| Crystal | Space group | System | Method | Remark | Arrhenius activation energy of the b-axis net-transport diffusion coefficient (not the tracer one) of Al at 300 °C [eV] | lg D of Al parallel to b at 100 °C, mass-transport diffusivity rather than tracer diffusivity, D in cm² s⁻¹ | lg D of Al parallel to b at 300 °C, mass-transport diffusivity rather than tracer diffusivity, D in cm² s⁻¹ | lg D of Al parallel to b at 400 °C, mass-transport diffusivity rather than tracer diffusivity, D in cm² s⁻¹ | D0,b(Al), net-transport diffusion coefficient, not tracer [cm²/s] | Va of D_Al parallel to the b-axis (net-transport diffusivity, not tracer) [atomic volumes] |
|---|---|---|---|---|---|---|---|---|---|---|
| ReAl₆ | Cmcm | off-stoichiometric, +0.2 at.% Re | r2SCAN + transition-state theory with r2SCAN vibrations | this method missed its lab check on diffusion in compounds; a lower path may exist | 1.68 | -25.2 | -17.3 | -15.1 | 0.003 | 0.88 |